DFT results

DFT (r2SCAN) gives Ti6AuBi2 (P-62m) a V/N of 19.3 Å³/atom. r²SCAN+U gives Cs2CrPu3O12 (C2/m, no. 12) a total magnetic moment per atom of 0.44 μB/atom. r²SCAN+U gives Mg2CoF6 (R3, no. 146) a distance to the convex hull of 85 meV atom⁻¹ and a D_calc of 3.42 g/cm^3. DFT (r2SCAN) predicts that NiAuSn2 (Pmmn, no. 59) has a bulk resistivity times mean free path along the axis where the product is largest of 15.0 ×10⁻¹⁶ Ω m².